With RPBE, we obtain for the fcc Rh(111) / 14.2 O atoms per nm² / fcc Rh(111) junction (listed from the bottom up, close-packed rows parallel, the two leads twinned) (remark: the same calculation in r2SCAN missed its lab check; an idealized interface; a lower structure may exist) a work of separation (at the weakest cut) of 0.29 J/m².

Calculations on the Σ59 (553)[1-10] symmetric tilt grain boundary in rock-salt MgO with DFT (PBEsol) (remark: not checked against measurements) yield a work of separation of 2.80 J/m².

Calculations on the MnP-type PtSi(010)/7.5 O atoms per nm²/MnP-type PtSi(010) junction (listed from the bottom up, close-packed rows parallel) with RPBE (remark: the same calculation in r2SCAN missed its lab check; an idealized interface; the parted faces rebuild; a lower structure may exist) yield a work of separation (at the weakest cut) of 0.86 J/m².

Calculations on asymmetric Σ3 (77-5)/(-1 -1 11) tilt boundary about [1-10] in face-centred cubic silver with DFT (r2SCAN) (remark: not checked against measurements; may depend on the cell's size) yield a work of separation of 1.66 J/m².

With DFT (r2SCAN), we obtain for the fcc Al(111)/Al(111) interface with 8 × 10¹⁴ C atoms/cm² between the two sides (listed from the bottom up, close-packed rows parallel, the two leads aligned) (remark: this method missed its lab check; an idealized interface; the parted faces rebuild) a work of separation (at the weakest cut) of 2.09 J/m².

With DFT (PBEsol), we obtain for the bcc W(110)/C/bcc W(110) junction with 7 C atoms per nm² (listed from the bottom up, close-packed rows parallel) (remark: the same calculation in r2SCAN missed its lab check; an idealized interface) a work of separation (at the weakest cut) of 5.75 J/m².

With DFT (PBEsol), we obtain for the Σ11 (332)[1-10] symmetric tilt grain boundary in fcc Cu (remark: not checked against measurements) a work of separation of 2.79 J/m².

Calculations on the Σ11(113)[1-10] symmetric tilt GB in fcc Au with RPBE (remark: not checked against measurements) yield a work of separation of 1.22 J/m².

With RPBE, we obtain for the (431) twin boundary in θ-CuAl2 (remark: not checked against measurements) a work of separation of 1.68 J/m².

With RPBE, we obtain for the fcc Ir(111)/Ir(111) interface with 3.5 × 10¹⁴ Si atoms/cm² between the two sides (listed from the bottom up, close-packed rows parallel, the two leads aligned) (remark: the same calculation in r2SCAN missed its lab check; an idealized interface; the parted faces rebuild) a work of separation (at the weakest cut) of 3.75 J/m².

With DFT (r2SCAN), we obtain for a Σ = 19 (532) symmetrical tilt boundary about the [-111] axis in b.c.c. Mo (remark: not checked against measurements) a work of separation of 4.68 J/m².

Calculations on the Σ13 (431)[-111] symmetric tilt grain boundary in rock-salt TiN with DFT (PBEsol) (remark: not checked against measurements) yield a work of separation of 2.62 J/m².

With DFT (PBEsol), we obtain for the (121) twin boundary in monoclinic HfO2 (remark: not checked against measurements) a work of separation of 2.03 J/m².

With DFT (r2SCAN), we obtain for the Σ35 (513)[11-2] symmetric tilt grain boundary in fluorite NiSi2 (remark: not checked against measurements; a lower structure may exist; the cut leaves faces that lie above the crystal's plain ones) a work of separation of 2.17 J/m².

With DFT (PBEsol), we obtain for the Rh2Si-terminated MnP-type RhSi(101) / 7.7 O atoms per nm² / Rh2Si-terminated MnP-type RhSi(101) junction (listed from the bottom up, close-packed rows parallel, the two leads twinned) (remark: the same calculation in r2SCAN missed its lab check; an idealized interface; the parted faces rebuild; a lower structure may exist) a work of separation (at the weakest cut) of 2.30 J/m².

Calculations on the (301) twin boundary in NiSi of MnP structure type with RPBE (remark: not checked against measurements) yield a work of separation of 3.24 J/m².